## Ta(HBr)(NH2)* decomposition to Ta(NH2)* and HBr* over the N-terminated (10-11) facet of epsilon-TaN
RPBE//rev-vdW-DF2 results
activation barrier from the adsorbed reactant: 0.43 eV

## breakdown of (CH3)2NNH2 already adsorbed on rhodium (111) into N(CH3)2* and NH2*
RPBE//rev-vdW-DF2 results
activation barrier from the adsorbed reactant: 0.33 eV
energy of the transition state relative to the gas-phase reactant: -0.03 eV

## decomposition of surface-bound Mo(C6H6) to Mo* and C6H6* on Si-terminated tetragonal MoSi2 (112)
rev-vdW-DF2 results
remark: this method missed its lab check; only an estimate, as no saddle converged
activation barrier from the adsorbed reactant: 2.14 eV

## scission of a ring bond in cyclo[CCCHCHCHCH]*, yielding CCHCHCHCHC*, on Ir(111)
r2SCAN+rVV10//rev-vdW-DF2 results
remark: the same calculation in rev-vdW-DF2 missed its lab check
activation barrier from the adsorbed reactant: 1.04 eV

## reaction PhEt* → cyclo[C(CH2CH2)CHCHCHCHCH]* + H* on Ru(10-15), PhEt: ethylbenzene
optB88-vdW//rev-vdW-DF2 results
remark: the same calculation in rev-vdW-DF2 missed its lab check
activation barrier from the adsorbed reactant: 0.45 eV
energy of the transition state relative to the gas-phase reactant: -2.10 eV

## reaction CN* → C* + N* on Si/Ti-terminated C54-TiSi2(131) (axes a < b < c)
optB88-vdW//rev-vdW-DF2 results
remark: the same calculation in rev-vdW-DF2 missed its lab check
activation barrier from the adsorbed reactant: 1.36 eV

## reaction NiO(Cp)* → Ni(Cp)* + O* on Ni(111)
r2SCAN+rVV10//rev-vdW-DF2 results
remark: the same calculation in rev-vdW-DF2 missed its lab check
activation barrier from the adsorbed reactant: 0.21 eV

## the reaction CH2CH* → CH2* + CH* on Ni/Si-terminated NiSi(010) (axes b < a < c)
rev-vdW-DF2 results
remark: this method missed its lab check; the surface itself rearranges; the barrier may be too low, as DFT didn't follow the whole path
activation barrier from the adsorbed reactant: 1.42 eV

## the reaction SiBr2Cl2* → SiBrCl2* + Br* on Si-terminated tetragonal WSi2(112)
optB88-vdW//rev-vdW-DF2 results
remark: the same calculation in rev-vdW-DF2 missed its lab check
activation barrier from the adsorbed reactant: 0.36 eV
energy of the transition state relative to the gas-phase reactant: -0.24 eV

## loss of one I atom from adsorbed MoO2I to the surface, forming MoO2* and I*, on Si-terminated Mo3Si(110)
r2SCAN+rVV10//rev-vdW-DF2 results
remark: the same calculation in rev-vdW-DF2 missed its lab check; the saddle is mainly another motion than the bond's breaking
activation barrier from the adsorbed reactant: 0.49 eV

## elementary step CHNH* → CH* + NH* on the Mo/N termination of β-Mo2N(001)
RPBE//rev-vdW-DF2 results
activation barrier from the adsorbed reactant: 1.54 eV

## loss of one Br atom from adsorbed AlBr2Cl to the surface, forming AlBrCl* and Br*, on Al-terminated Al3Ti(110)
optB88-vdW//rev-vdW-DF2 results
remark: the same calculation in rev-vdW-DF2 missed its lab check
activation barrier from the adsorbed reactant: 0.14 eV
energy of the transition state relative to the gas-phase reactant: -2.00 eV

## the reaction MoOCl4* → MoCl4* + O* on Mo(110) precovered with 10.7 O per nm², 1.12 nm² cell
rev-vdW-DF2 results
remark: this method missed its lab check on clean surfaces' barriers; the layer rearranges into a higher form than its reference, and a lower one may exist; a pose with a barely broken bond is lower; an adsorbed state may be short-lived; it may split as it lands; the layer has a lower arrangement that the search missed; the barrier may be far too high, as the path may not begin at the reactant's lowest pose
activation barrier from the adsorbed reactant: 0.88 eV

## reaction cyclo[CCHCHCHCHCHCHCH]* → CHCHCHCHCCHCHCH* on Al-terminated θ-CuAl2(001)
optB88-vdW//rev-vdW-DF2 results
remark: the same calculation in rev-vdW-DF2 missed its lab check; the surface itself rearranges
activation barrier from the adsorbed reactant: 1.15 eV

## the reaction CCHCHC* → 2 CHC* on Al/Ir-terminated IrAl(110)
r2SCAN+rVV10//rev-vdW-DF2 results
remark: the same calculation in rev-vdW-DF2 missed its lab check
activation barrier from the adsorbed reactant: 1.82 eV

## loss of chlorine from Al(N(CH3)2)3Cl* to form Al(N(CH3)2)3* and Cl* on aluminum-terminated Al3Ta(110)
r2SCAN+rVV10//rev-vdW-DF2 results
remark: the same calculation in rev-vdW-DF2 missed its lab check
activation barrier from the adsorbed reactant: 0.78 eV

## reaction TiCpCl3* → TiCl3* + (Cp)* on Al-terminated γ-TiAl(110)
r2SCAN+rVV10//rev-vdW-DF2 results
remark: the same calculation in rev-vdW-DF2 missed its lab check; the energy of spin polarization is rev-vdW-DF2's; DFT didn't follow the whole path; the saddle is mainly another motion than the bond's breaking; the slab's lower magnetic state isn't used
activation barrier from the adsorbed reactant: 1.10 eV
energy of the transition state relative to the gas-phase reactant: 0.19 eV

## AlH2(CH3)* dissociation into AlH2* and CH3* on the Al/Ni-terminated NiAl(110) surface
rev-vdW-DF2 results
remark: this method missed its lab check
activation barrier from the adsorbed reactant: 0.83 eV
energy of the transition state relative to the gas-phase reactant: -1.33 eV